First-principles data

crystal & system & functional & remark & lower limit of log10 of the uptake rate on Cu(111) over that on TiO2 (150 °C) & lower limit of log10 of the uptake rate on Cu(111) over that on TiO2 (250 °C) & upper limit of log10 of the uptake rate on Cu(111) over that on TiO2 (150 °C) & upper limit of log10 of the uptake rate on Cu(111) over that on TiO2 (250 °C) \\
\hline
pristine Cu(111) compared to a-TiO$_{2}$ with a surface OH density of 4.1 per nm² & initial uptake of HfCl4 after the inhibitor ethanol (100 Pa; a layer with a one-molecule gap in each cell wherever it stays), precursor partial pressure 10 Pa & transition-state theory on optB88-vdW//r2SCAN+rVV10 (no better than guessing on published processes) & r2SCAN+rVV10 missed its lab check on sticking probabilities; first steps on ideal surfaces, not a film's selectivity; one patch of a glass that a learned potential made; the limits are for a further step that takes 1 s or no time; this approach missed its lab check on selectivity; uptake on TiO2 is rough & -8.1 & -9.6 & 0.0 & 0.0 \\